Calculated properties

Pb<sub>3</sub>HfTi<sub>2</sub>O<sub>9</sub> in Cmmm
functional: GGA-PBEsol
electron band mass: 0.71 m0

Mg<sub>3</sub>Zn<sub>2</sub>O<sub>5</sub> in R-3m
functional: GGA-PBE
electron band mass: 0.31 m0